## (0001) face of beta-Si3N4 carrying 6.0 NH2 sites and 6.0 NH sites per nm², band of the Hf-N stretch of NH2 bonded to Hf (one mode per cell) at the reacting site before the step N-Hf(NH2)(NEtMe)2* + NH3 → N-Hf(NH2)2(NEtMe)* + HNEtMe (earlier: Hf(NEtMe)4 binds at N-H and loses NEtMe as HNEtMe, then NH3 replaces the grafted group's NEtMe with NH2, releasing HNEtMe), supercell cross-section 1.5 nm²
r2SCAN+rVV10 results
remark: not checked against measurements; less sure, as it couples to atoms that were held
IR intensity per cell with the field normal to the surface: 1.3 km/mol

## aqueous GeH2(SiH3)-SiH3 + OH⁻ reaction (Ge–Si cleavage, SiGe cluster model), extra explicit H2O: 6, etchant: 1 mol/L, pathway: direct, no adduct
ωB97M-V/SMD//B3LYP-D4 results
remark: this method missed its lab check; no saddle was found, so a constrained structure stands in for it
Gibbs free energy of the first transition state (Ge-O bond formation and Ge-Si bond cleavage) relative to the separated reactants at 25 °C: 114.2 kJ/mol

## the Σ51 (117)[1-10] symmetric tilt grain boundary in fcc Cu, pulled along its normal at 0 K with the lateral lattice held, 48-site bicrystal 2.5 Å across at its narrowest with boundaries 12 Å apart, 450 eV cutoff
r²SCAN results
σ̄_lat at peak normal stress, tension positive: 12.5 GPa
τ on the boundary plane at the highest normal stress: 0.0 GPa

## α-cristobalite SiO2(101) with 4.9 single silanols per nm², band of the Si-O stretch of O bonded to Hf and Si (mixed with the symmetric N-C stretch of CH3 bonded to N; the lower in wavenumber of 2 such; one mode per cell) at the reacting site after the step Hf-O-H* + SiH(NMe2)3 → Hf-O-SiH(NMe2)2* + HNMe2 (earlier: HfCl4 binds at O-H and loses Cl as HCl, then H2O replaces the grafted group's Cl with OH, releasing HCl (three times)), 1.6 nm² cell
GGA-PBEsol results
remark: not checked against measurements; the product may have lower forms; rough, from few k-points
integrated IR absorption intensity per cell, summed over both in-plane polarisations: 110 km/mol

## SiO2 on Si3N4, Si atom (bonded to 4 N at 1.69 to 2.03 Å; 2.9 Å from the defect's centre; 5.2 Å into the amorphous Si3N4 from the other interface) at an N vacancy (charge +1; 5.8 Å into the amorphous Si3N4 from the interface) in a stack
HSE results
remark: one small model of the interface; atoms move off their sites; a lower structure may be missing
Si IAO charge (ground state): 1.46 e

## amorphous In-Ga-Zn-O (In:Ga:Zn = 1:3:6), Zn atom (bonded to 4 O; 2.95 Å from the defect) at an O vacancy holding two H (charge 0; as two H on metals; the missing O was bonded to 3 In and 1 Zn; nearest metals Zn at 2.3 Å, In at 2.3 Å, In at 2.4 Å, In at 2.5 Å and In at 3.0 Å)
r²SCAN results
remark: such values missed their lab check; a learned potential made the glass
⁶⁷Zn quadrupole coupling C_Q (eQV_zz/h): 23.2 MHz
η_Q: 0.10

## c-In2O3, carbon on the oxygen site complexed with tin on the indium site, charge 0, spin 1/2, on the In site with 6 O at a mean 2.18 Å, about C1 symmetry, nucleus: In with 1 C at 2.15 Å and 5 O at 2.19 to 2.29 Å, 2.15 Å from the atom with the most spin
PBEsol on HSE06 geometries results
quadrupolar coupling constant C_Q of ¹¹⁵In: -307 MHz
atomic spin population (Voronoi partitioning): 0.003 electrons

## amorphous tin zinc oxide (Sn:Zn = 1:2 in atomic ratio) with interstitial hydrogen, average of 8 sites where the hydroxyl oxygen has 1 Sn and 2 Zn neighbors
HSE results
remark: a learned potential made the glass; not checked against measurements
smallest single-jump barrier for the proton to move to another O, charge +1: 0.63 eV

## fluorinated (10-10) facet of wurtzite-phase ZnO carrying 11.9 F per square nanometre, ligand transfer F* + BI3 → I* + BFI2, which hands I to a top Zn atom (originally bonded to 4 F and 1 O), 1.34 nm^2 surface supercell
ωB97M-V//r2SCAN+rVV10 results
remark: r2SCAN+rVV10 missed its lab check on barriers; a higher saddle may lie on the way; the surface is metastable, as it has a lower form
barrier height measured from the adsorbed state: 0.12 eV
transition-state energy relative to the separated reactants: -1.36 eV
reverse barrier from the adsorbed products: 0.27 eV

## MgO, boron on the magnesium site complexed with lithium on the magnesium site, charge +1, spin 1/2, about Cs symmetry, nucleus: B with 3 O at 1.39 to 1.42 Å, 2 Mg at 2.41 Å and 1 Li at 2.44 Å, part of the defect, 2.79 Å from the atom with the most spin
PBEsol on HSE06 geometries results
remark: HSE06, which gave the structure, may spread the hole too far
a_iso(¹¹B): -0.41 MHz
¹¹B anisotropic hyperfine constant b (A∥ = a + 2b): 0.47 MHz
e²qQ/h for ¹¹B: 3.15 MHz
atomic spin population (Voronoi partitioning): -0.001 electrons

## (0001) surface of AlN with three fluorine atoms for every four outermost aluminum atoms, C atom (bonded to 3 H and N; C-N 1.51 Å) of intact adsorbed SiMe3(NMe2), adsorbate coverage of 1.00 per nm²
PBEsol ΔSCF on r2SCAN+rVV10 geometries results
remark: its lab check passed, but had no case like this; the slab has an unscreened polarization field; the slab's own field lowers the top's lines by roughly 0.55 eV against the substrate's; a bond of the surface opens
C 1s core ionization energy (relative to the vacuum level of the surface with no adsorbate, calibrated using one experimental peak): 291.52 eV

## zinc-blende SiGe, zinc on the silicon site, chemically ordered alloy, total spin moment of 1 μ_B in the -1 charge state and 0 μ_B in the -2 charge state
DD-r2SCAN + one-dimensional multiphonon theory with HSE06 coupling results
remark: from an extrapolated curve; other routes probably dominate; such values missed their lab check badly, and real capture can be far faster
hole capture cross section by direct multiphonon emission at 300 K for the defect in charge state -2: 2.5e-20 cm²